First-principles data

Q: What does ωB97M-V/SMD//B3LYP-D4 with no outer waters give for the monocation [Ag(H$_{2}$O)$_{5}$]⁺ in water solution (trigonal-bipyramidal geometry, singlet state) (remark: a structure keeps a stray imaginary mode)?
A: The Wiberg index of the silver–water bond is 0.09.